We ran r2SCAN+rVV10 on Pu2OSeBr2 in Pmc21 and found that its magnetic polarization J is 0.73 T.

When rubidium potassium fluoride (Rb5KF6) in C2/m is calculated with r2SCAN+SOC, the valence-band spin splitting Δv is 0.00 meV, the α (VB spin splitting) is 0.00 eV Å, the conduction band spin-splitting energy is 0.00 meV and the coefficient α of the linear-in-k spin splitting in the conduction band is 0.00 eV Å.